Task: estimate the HSE06 hybrid DFT result for Ni3Ag6InSb (Cm) (+0.5% uniaxial strain along [010]).
Answer: computed band gap 0.00 eV